{"compound": "ScV3O9", "space_group": "C2/c", "method": "r²SCAN+U", "shear modulus [GPa]": 24, "modulus of elasticity in tension [GPa]": 57}
{"compound": "GaBr (gallium(I) bromide)", "space_group": "Cmcm", "method": "optB86b-vdW", "formation enthalpy [eV per atom]": -0.6}
{"compound": "Er3GeN2", "space_group": "P63/mmc", "method": "HSE06", "remark": "4f levels left out", "calculated bandgap [eV]": 0.0}
{"compound": "Li2CuW2O8", "space_group": "P-1", "method": "r²SCAN+U", "shear modulus [GPa]": 53, "modulus of elasticity in tension [GPa]": 134}
{"compound": "Ag2HgGeTe4", "space_group": "I-4", "method": "HSE06+D3", "formation enthalpy [eV per atom]": -0.1}
{"compound": "monazite-type bismuth phosphate", "method": "r2SCAN", "formation enthalpy [eV per atom]": -2.1, "experiment": "formation enthalpy = -1173 kJ/mol, or -2.026 eV/atom (monoclinic)"}
{"compound": "Mg2Pd4CdTl", "space_group": "Pbam", "method": "r2SCAN", "net magnetization [μB per atom]": 0.0}
{"compound": "Cs2MnF5", "space_group": "P4/mmm", "system": "neutral Mn vacancy defect, Mn-rich", "method": "r²SCAN+U", "E_form [eV]": 8.4}
{"compound": "ordered MgSn0.5Si0.5As2", "space_group": "I-4", "method": "HSE06", "calculated min. direct gap [eV]": 1.90, "calculated band gap including spin-orbit coupling [eV]": 1.82}
{"compound": "Fe7Ge3", "space_group": "C2/m", "method": "r2SCAN", "average volume per atom [Å^3/atom]": 13}
{"compound": "Sc4Sn3", "space_group": "I-43d", "system": "(321) surface plane", "method": "PBEsol", "surface formation energy [J m⁻²]": 1.3}
{"compound": "La3Pt4In7", "space_group": "C2/m", "system": "(112) surface plane", "method": "r2SCAN", "work function [eV]": 3.8}